DFT results

formula & space group & case & method & energy quantum of the softest of the three localised argon vibrations with the host held fixed [meV] & second-lowest of the three local vibrational mode energies of Ar (host atoms fixed) [meV] & vibrational quantum hν of Ar in a rigid host (stiffest of three modes) [meV] \\
\hline
Ti2N & P42/mnm & Ar_i center, lowest-energy site, Ar coordinated by 6 Ti and 6 N & DFT-r2SCAN & 15 & 31 & 49 \\